{"formula": "amorphous Zr49Si35Hf16 oxide", "xc": "r2SCAN+rVV10", "remark": "a learned potential made the glass", "density [g cm⁻³]": 5.006, "elastic modulus (E) [GPa]": 106, "cation coordination number (mean)": 5.57, "mean bond distance [Å]": 2.002, "formation energy [eV/atom]": -3.39}
{"formula": "glassy Co-Fe-Y-Ta (24 at.% Fe, 7 at.% Y and 6 at.% Ta, balance Co)", "xc": "r2SCAN", "remark": "a learned potential made the glass", "density [g cm⁻³]": 8.723, "average coordination number": 12.4, "mean bond distance [Å]": 2.629, "formation energy [eV/atom]": 0.0507}
{"formula": "germanium hafnium titanium bismuth oxide glass (Hf/(Ge+Hf+Ti+Bi) = 0.25, Ti/(Ge+Hf+Ti+Bi) = 0.09, Bi/(Ge+Hf+Ti+Bi) = 0.06)", "xc": "r2SCAN+rVV10", "remark": "a learned potential made the glass", "density [g cm⁻³]": 5.598, "elastic modulus (E) [GPa]": 74.5, "cation coordination number (mean)": 4.89, "mean bond distance [Å]": 1.924, "formation energy [eV/atom]": -2.33}
{"formula": "amorphous As42Ag23Se35", "xc": "r2SCAN+rVV10", "remark": "a learned potential made the glass", "density [g cm⁻³]": 5.814, "elastic modulus (E) [GPa]": 32.5, "average coordination number": 3.79, "mean bond distance [Å]": 2.603, "formation energy [eV/atom]": 0.000839}
{"formula": "Te-Se-Sb glass (32 at.% Se and 20 at.% Sb, balance Te)", "xc": "r2SCAN+rVV10", "remark": "a learned potential made the glass", "density [g cm⁻³]": 5.534, "elastic modulus (E) [GPa]": 19.8, "average coordination number": 2.44, "mean bond distance [Å]": 2.734, "formation energy [eV/atom]": -0.0141}
{"formula": "titanium silicon barium oxide glass (Ti0.84Si0.1Ba0.06O1.94)", "xc": "r2SCAN+rVV10", "remark": "a learned potential made the glass", "density [g cm⁻³]": 3.827, "elastic modulus (E) [GPa]": 106, "cation coordination number (mean)": 5.61, "mean bond distance [Å]": 2.017, "formation energy [eV/atom]": -3.27}
{"formula": "amorphous Si51Al27B11La11 oxynitride with 41% N", "xc": "r2SCAN+rVV10", "remark": "a learned potential made the glass", "density [g cm⁻³]": 3.279, "elastic modulus (E) [GPa]": 128, "cation coordination number (mean)": 4.26, "mean bond distance [Å]": 1.868, "formation energy [eV/atom]": -2.26}
{"formula": "titanium aluminum oxide glass (Ti0.91Al0.09O1.955)", "xc": "r2SCAN+rVV10", "remark": "a learned potential made the glass", "density [g cm⁻³]": 3.930, "elastic modulus (E) [GPa]": 133, "cation coordination number (mean)": 5.67, "mean bond distance [Å]": 1.937, "formation energy [eV/atom]": -3.28}